Crystal; Space group; Case; Functional; Remark; me* [m0]; lab value
ScInGa2O6; R3; -0.75% biaxial strain in the (0001) plane; DFT-PBEsol; -; 0.30; -
Sr₂Ca₂As₂O; Cmm2; -1% biaxial strain in the (100) plane; rev-vdW-DF2; -; 0.26; -
BaSrZr₂O₆; Amm2; -; DFT (LDA); doubtful: the result may have an error that comes from the set-up or the analysis; 0.51; -
WMo3S3Se5; P3m1; -; GFN1-xTB (tight binding); doubtful; 1.13; -
Cd₆S₅Se; P3m1; -; DFT-PBEsol; -; 0.10; -
NaY2FeO6; R-3; -; DFT (LDA); -; 1.49; -
ScBN₂; Cm; -1% biaxial strain in the (001) plane; DFT-PBE; -; 0.80; -
ScInGaN₃; C2/m; -; DFT-PBE; -; 0.21; -
YCl3; P63/m; at 1 GPa; DFT-r2SCAN; -; 1.14; -
ordered Ge₀.₅Si₀.₅O₂; P321; +2% biaxial strain in the (0001) plane; DFT-r2SCAN; -; 0.58; -
PbHgSe2; -; sheet, -1.5% biaxial strain in its plane; DFT (LDA); -; 0.09; -
strontium aluminum tantalate; P4/mmm; +3.6% shear strain between [001] and [100]; DFT-PBE; doubtful; 0.42; -
silicon; C2/m; +3.6% uniaxial strain along [100]; optB88-vdW; -; 0.27; unstrained Si (phase not stated): electron mass = 0.19 m_e (smallest effective mass)
CsH2AsO4; P21; -; DFT-PBE; -; 0.57; -
GaAl₂N₃; C222; -; DFT-r2SCAN; -; 0.30; -
defect chalcopyrite mercury gallium selenide; -; -; DFT (LDA); -; 0.10; -